Calculated properties

La2Co3Ge [R-3m] by PBEsol → elastic tensor component C33 208.3 GPa, elastic tensor component C44 5.59 GPa, VRH Poisson's ratio 0.405